DFT results

Compound	Space group	System	Method	Mean tensile surface stress (τ11 + τ22)/2 [N/m]
MgPt₅P	No. 123	(101) slab, terminated by a half-occupied layer of Pt over Pt and Pt	r²SCAN	0.5
TaGa2	Cmcm	(110) surface, ending in Ga over Ga and Ta	r²SCAN	3.6
L21 Ir₂MnGa	-	(110) slab, terminated by Ir₂MnGa over Ir₂MnGa	r²SCAN	4.4
YZn₃	No. 62	(001) slab, terminated by Y over Zn	r²SCAN	0.5
Ho2NiSn6	Cmmm	(001) surface, ending in half a plane of Ho2Sn2 over NiSn4	r²SCAN	0.7
C₆H₄Cl₃CsN₂O₃	No. 11	(010) slab, terminated by O over H	r²SCAN+rVV10	-0.1
C10H8CdClN3O2	P-1	(100) surface, ending in half a plane of H over H	r²SCAN+rVV10	0.0
ordered Hg₀.₅Cd₀.₅S	No. 33	(010) slab, terminated by HgCdS₂ over HgCdS₂	r²SCAN+rVV10	0.2
Sr₂ZnBiP	No. 11	(100) slab, terminated by P over Sr	r²SCAN+rVV10	0.7
NiPtIrO₆	No. 163	(101̄0) slab, terminated by PtO₂ (out of PtIrO₄) over IrO₂ (out of PtIrO₄) and Ni₂O₄	r²SCAN	0.2
InGeS₃	No. 12	(201̄) slab, terminated by S over InS	r²SCAN+rVV10	0.0
β-V2N	P-31m	(0001) surface, ending in half a plane of N over 3 V	r²SCAN	0.0
TaPt3	Pmmn	(100) surface, ending in TaPt3 over TaPt3	r²SCAN	3.7
Ti₂Ir	No. 139	(101) slab, terminated by Ti over Ir	r²SCAN	3.4
La₄Ti₅Si₄O₂₂	No. 12	(010) slab, terminated by a half-occupied layer of Ti₂O₁₂ over La₄Ti₃Si₄O₁₀	r²SCAN+U	0.0
sudburyite (palladium antimonide)	-	(101̄0) slab, terminated by Sb over 2 Pd	r²SCAN	0.6
NbVO₄	No. 12	(001) slab, terminated by 2 O over V	r²SCAN+U	3.6
MnCoAs	No. 62	(001) slab, terminated by Mn over As	r²SCAN	1.5
CaAl2Ge2O8	P-3	(0001) surface, ending in half a plane of Ca over 3 O	r²SCAN	-2.8
inverse perovskite Sc₃InC	-	(110) slab, terminated by a half-occupied layer of Sc over ScInC	r²SCAN	0.7
white tin (tin)	-	(110) slab, terminated by a half-occupied layer of Sn over Sn	r²SCAN	0.5
Ti₃As	No. 86	(110) slab, terminated by Ti over Ti, TiAs, As, Ti and 2 Ti	r²SCAN	-0.2
Cr₅Se₈	No. 12	(111̄) slab, terminated by Se over Se, Cr, Cr and 2 Se	r²SCAN	0.7
Ca₄MgSe₅	No. 166	(101̄10) slab, terminated by Ca₄MgSe₅ over Ca₄MgSe₅	r²SCAN+rVV10	1.0